- H elimination from adsorbed Ru(dmpd)2, Ru(dmpd)2* → Ru(CH₃C(CH)CHC(CH₂)CH₃)(dmpd)* + H*, on Ru(0001) at a NH precoverage of 7.5 nm⁻², 1.59 nm² cell, dmpd: 2,4-dimethylpentadienyl: r²SCAN+rVV10//rev-vdW-DF2 (remark: the same calculation in rev-vdW-DF2 missed its lab check on clean surfaces' barriers; the layer has a lower arrangement that the search missed; it binds differently on the clean surface) transition-state destabilisation relative to the clean surface, both energies referenced to the gas (positive = less stable) 1.47 eV